Compound, Case, Method, Remark, Isotropic hyperfine parameter a for ²⁷Al [MHz], ²⁷Al anisotropic hyperfine constant b (A∥ = a + 2b) [MHz]
aluminum nitride, "point defect Sb_N, charge -1, spin 1/2, about Cs symmetry, nucleus: Al with 4 N at 1.86 to 1.93 Å and 1 Al at 2.63 Å, 2.63 Å from the atom with the most spin, mean of 2 alike", DD-PBE0 on HSE06 geometries, the isotropic part lacks core polarization, 9.65, 8.65
α-alumina, "Ga_Al–N_O, charge 0, spin 1/2, about C1 symmetry, nucleus: Al with 5 O at 1.84 to 2.02 Å and 1 N at 2.03 Å, 2.03 Å from the atom with the most spin", PBEsol on HSE06 geometries, the isotropic part lacks core polarization, 3.96, 3.27